Calculated properties

Within DFT (r2SCAN), Cu3Te2S (space group Cmcm) is found to have a mean Bader charge (Cu) of 0.35 e, a mean Bader charge (Te) of -0.11 e and a mean Bader charge (S) of -0.84 e.
Within r2SCAN+rVV10, Na₂ZnGe₂Se₆ (space group I4/mcm) is found to have a mean Bader charge (Na) of 0.87 e, a mean Bader charge (Zn) of 0.83 e, a mean Bader charge (Ge) of 1.02 e and a mean Bader charge (Se) of -0.77 e.
Within r2SCAN+rVV10, InP₅ (space group Pmc2₁) is found to have a mean Bader charge (In) of 0.64 e and a mean Bader charge (P) of -0.13 e.
Within DFT (r2SCAN), Ca₈SnGe₂ (space group C2/m) is found to have a mean Bader charge (Ca) of 1.09 e, a mean Bader charge (Sn) of -3.07 e and a mean Bader charge (Ge) of -2.84 e.
Mn₃FeP₄ (space group Pm) was studied in DFT (r2SCAN), where its mean Bader charge (Mn) equals 0.69 e, its mean Bader charge (Fe) equals 0.45 e and its mean Bader charge (P) equals -0.63 e.
Within DFT (r2SCAN), Nb₃Mn (space group Fm3̄m) is found to have a mean Bader charge (Nb) of 0.12 e and a mean Bader charge (Mn) of -0.37 e.
Mg2Co5GaB2 (space group P4/mbm) was studied in DFT (r2SCAN), where its mean Bader charge (Mg) equals 1.61 e, its mean Bader charge (Co) equals -0.46 e, its mean Bader charge (Ga) equals 0.05 e and its mean Bader charge (B) equals -0.49 e.
Within DFT (r2SCAN), Sr3Sn2Si2 (space group Immm) is found to have a mean Bader charge (Sr) of 1.32 e, a mean Bader charge (Sn) of -1.08 e and a mean Bader charge (Si) of -0.90 e.